Calculated properties

single W adatom on Cu(100) with Ta in a quarter of its top layer by GGA-PBEsol (remark: not checked against measurements; a lower site may have been missed; the adatom is metastable, as it's lower once it enters or rearranges the surface; it may sink or react before it hops; the adatom is partly embedded, or the surface buckles under it; the added element's arrangement is assumed) => exchange diffusion barrier with a surface atom 0.148 eV
amorphous Ta3N5, one Ar atom, at one cell's bottleneck, in a ring of 5 Ta and 5 N atoms, centred 1.78 Å from the nearest atom of the undisturbed glass, closest contact Ar to N 2.44 Å, at the transition state by r2SCAN+rVV10 (remark: a learned potential made the glass; bonds of the glass change; a lower path may be missing) => Bader charge on Ar -0.06 e, largest single-atom displacement of the glass network 1.58 Å, strain energy stored in the glass 3.05 eV, host distortion energy retained after the gas is removed 0.22 eV
amorphous In-Ga-Zn-O (In:Ga:Zn = 2:1:3), Zn atom (bonded to 4 O; 2.65 Å from the defect) at interstitial H (charge +1; as a hydroxyl; nearest metals Zn at 2.4 Å, In at 2.5 Å, Zn at 2.7 Å, In at 2.7 Å and Ga at 3.0 Å) by r²SCAN (remark: such values missed their lab check; a learned potential made the glass; includes a lasting rearrangement of the glass) => nuclear quadrupole coupling constant C_Q of ⁶⁷Zn 22.4 MHz, asymmetry parameter η of the electric field gradient tensor 0.45
bond scission in Mo(C$_{6}$H$_{6}$)$_{2}$* to give Mo(C$_{6}$H$_{6}$)* and C$_{6}$H$_{6}$* on a β-Mo$_{2}$N(001) slab terminated by Mo and N atoms by harmonic transition-state theory on rev-vdW-DF2 (remark: this method missed its lab check on barriers; an adsorbed state has a lower form, perhaps behind a barrier; the path may rise further; a lower path, on which other bonds change too, may exist; only an estimate, as no saddle converged) => log10 of the forward rate coefficient in s⁻¹ at 200 °C 0.3, log10 of the forward rate coefficient in s⁻¹ at 300 °C 2.5, log10 of the forward rate coefficient in s⁻¹ at 400 °C 4.0
gaseous Sn(SiH3), name: (silyl)tin by binary-encounter-Bethe (BEB) theory on G0W0 levels//ωB97X-D3(BJ) (remark: not checked against measurements) => electron-impact total ionization cross section (TICS) at 8 eV 0.225 Å², electron-impact total ionization cross section (TICS) at 10 eV 1.23 Å², electron-impact total ionization cross section (TICS) at 12 eV 2.28 Å², electron-impact total ionization cross section (TICS) at 15 eV 4.17 Å², electron-impact total ionization cross section (TICS) at 20 eV 6.83 Å², electron-impact total ionization cross section (TICS) at 30 eV 9.55 Å²
reaction Rh(EtCp)(CO)2* + O* → Rh(cyclo[C(CHCH3)CHCHCHCH])(CO)2* + OH* on Rh(111) precovered with 7.6 O per nm², 1.57 nm² cell by RPBE//rev-vdW-DF2 (remark: the layer rearranges into a higher form than its reference, and a lower one may exist; the layer has a lower arrangement that the search missed; the search may have missed a lower arrangement of the layer) => reaction barrier referenced to the separately adsorbed reactants 1.07 eV
a single Zn adatom on Si(100)-(2×1), with one OH and one H on each dimer, and every OH on the same side of the row by rev-vdW-DF2 (remark: the same calculation in r2SCAN+rVV10 missed its lab check on barriers; the adatom is only metastable, as it can react with the surface; the search for paths was incomplete; a lower route may have been missed; the saddle is unconfirmed) => minimum activation energy for surface diffusion by hopping 0.137 eV
amorphous In-Ga-O with In:Ga = 1:2, O atom (bonded to 3 Ga; 2.90 Å from the defect) at an O vacancy (charge 0; the missing O was bonded to 3 Ga; nearest metals Ga at 1.6 Å, Ga at 1.7 Å, Ga at 2.3 Å, Ga at 2.9 Å and Ga at 3.1 Å) by HSE06 on r2SCAN geometries (remark: such values missed their lab check; a learned potential made the glass) => ¹⁷O quadrupolar coupling constant C_Q 5.74 MHz